Formula & Symmetry & Theory & Remark & Enthalpy of mixing ΔH_mix from the Fmmm end members Cs₂As₃ and Cs₂P₃ [meV per atom] \\
\hline
ordered Cs₂As₀.₅P₂.₅ & Cm & PBEsol & doubtful: the cell and its end members may not have kept one structure & 9.230 \\